At the HSE06 level, the (11-20) facet of Ir₂InO₆ [P-31m, #162] (5.1 Å film) shows a largest atomic spin magnetic moment of 0.661 Bohr magnetons.